First-principles data

1. La4Rh2Br3 [P-3m1]: r2SCAN+rVV10 net magnetic moment μ 0.00 μB per atom
2. BiOS [I4/mmm]: QSGW computed energy band gap 1.56 eV
3. HfZrTi2As2 [I4mm, #107], (112) facet: r2SCAN specific surface energy 1.73 J/m^2
4. 2H-TaSe2 [P63/mmc, #194]: r2SCAN+D4 bulk elastic modulus 42 GPa; vs experiment: TaSe2 (phase not stated): bulk modulus = 44 GPa
5. In2SiI8 [C2/m, #12]: r2SCAN+rVV10 ionisation energy of a hydrogen-like donor 82.98 meV, effective Bohr radius of a hydrogenic donor 9.2 Å, total (electronic + ionic) dielectric constant ε0 for screening of a point charge 9.7
6. 8-MnP4, (001) facet, NSP calculation: r2SCAN E_vac − EF 5.35 eV
7. SrBe8Cd7Sn16P32 [P-4, #81], (201) facet: r2SCAN (remark: may be polar) specific surface energy 0.80 J/m^2
8. LaLuO2 [R-3m, #166]: r2SCAN+rVV10 shear modulus 100 GPa, E-modulus 242 GPa
9. Cu2GaTe3 [Imm2, #44], (010) facet: r2SCAN (remark: on (010), next to Cu and Te) Ea(H2(g) dissociative adsorption, r2SCAN) 1.48 eV, energy of the H2 dissociation transition state with the r2SCAN functional 1.48 eV, final-state energy for H2 dissociation onto adjacent sites (r2SCAN) 0.97 eV
10. Rb2LiAlH6 [P-3m1]: r2SCANh computed smallest direct gap 3.82 eV, computed SOC-corrected band gap 3.67 eV, theoretical density 2.41 g/cm3, formation energy ΔEcp relative to the most competing phases -19 meV per atom
11. TeF4 [P212121, #19]: r2SCAN theoretical density 4.33 g/cm3, formation energy ΔEcp relative to the most competing phases -191 meV per atom, energy of cohesion 3.39 eV atom⁻¹; vs experiment: density = 4.21 g/cm³ (orthorhombic, single crystal, from lattice constants, X-ray diffraction)
12. BiInTe [P-3m1, #164]: r2SCAN+rVV10 theoretical density 6.85 g/cm3, formation energy ΔEcp relative to the most competing phases 37 meV per atom, energy of cohesion 2.83 eV atom⁻¹, N(EF) 0.04 per eV per atom